We ran DFT-r2SCAN on BaCu2HfTe4 (I222) and found that its theoretical density is 5.910 g/cm^3, its mean nearest-neighbor separation is 2.645 Å, its unit-cell parameter a is 6.908 Å, its lattice constant b is 8.518 Å, its c is 9.104 Å and its average nearest-neighbor distance at the 2-coordinate Te site is 2.613 Å.
When PtAu (P4/mmm) (superlattice, 1/1 stacking) is calculated with DFT-r2SCAN, the theoretical density is 19.94 g/cm^3, the mean nearest-neighbor separation is 2.828 Å, the unit-cell parameter a is 2.828 Å, the c is 4.083 Å, the mean bond length at the Au site for 12-fold coordination is 2.848 Å and the mean bond length at the Pt site for 12-fold coordination is 2.848 Å.
When Sr2Ca2Ru4SiGe3 (I4mm) is calculated with DFT-r2SCAN, the theoretical density is 5.755 g/cm^3, the mean nearest-neighbor separation is 2.638 Å, the unit-cell parameter a is 6.129 Å, the c is 13.91 Å, the mean bond length at the Ge site for 4-fold coordination is 2.492 Å and the mean bond length at the Si site for 4-fold coordination is 2.377 Å.
When Sr2PtAu3 (R-3m) is calculated with DFT-r2SCAN, the theoretical density is 12.09 g/cm^3, the mean nearest-neighbor separation is 2.994 Å, the unit-cell parameter a is 5.747 Å, the c is 13.85 Å and the average nearest-neighbor distance at the 6-coordinate Au site is 2.863 Å.
We ran DFT-HSE06 on KAg3ZrSe4 (P-43m) (+1.6% strain applied along the [110] axis) and found that its theoretical density is 4.600 g/cm^3, its mean nearest-neighbor separation is 2.662 Å, its shortest Se–neighbor distance in the first coordination shell is 2.527 Å, its maximum first-shell bond length around selenium is 3.136 Å and its mean ε_trans is -0.724 %.
We ran DFT-r2SCAN on AgBC4PN3 (R3m) and found that its theoretical density is 1.954 g/cm^3, its mean nearest-neighbor separation is 1.380 Å, its unit-cell parameter a is 8.038 Å, its c is 10.92 Å, its mean nearest-neighbor distance dNN(N) is 1.151 Å and its mean nearest-neighbor distance dNN(P) is 1.539 Å.
When Cr2NiAu3Pd2 (Fmmm) is calculated with DFT-PBEsol, the theoretical density is 13.59 g/cm^3, the mean nearest-neighbor separation is 2.735 Å, the unit-cell parameter a is 7.736 Å, the lattice constant b is 7.738 Å, the c is 7.892 Å and the mean bond length at the Au site for 12-fold coordination is 2.754 Å.
We ran DFT-r2SCAN on AgCuF6 (R-3) and found that its theoretical density is 4.751 g/cm^3 and its mean nearest-neighbor separation is 1.899 Å.